Calculated properties

Formula	Symmetry	System	Method	Remark	Ionization potential (IP) [eV]
In1 Sb1 Se3	R3m	2D form, 1-layer-thick film	HSE06@PBE	doubtful	5.53